Calculated properties

compound	space group	system	functional	result
Ta6V2Pd	Immm	+1% uniaxial strain along [010]	DFT (r2SCAN)	N(E) within ~0.2 eV of E_F 0.852 states/eV per atom; strain energy 1.113 meV per atom; uniaxial stress σ (positive in tension) 2.011 GPa
Co2 Pt5 Sn1	I4/mmm, No. 139	-	DFT (PBEsol)	net spin moment 0.57 μ_B/atom